Formula  Symmetry  Method  Calculated smallest direct gap [eV]
trigonal ordered Mg0.25Zn0.75Se  P3m1  HSE  2.651